Computed values

r²SCAN gives SrTe (P6$_{3}$/mmc) (+2.4% uniaxial strain along [11-20]) a strain averaged over the two transverse directions of -0.642 %.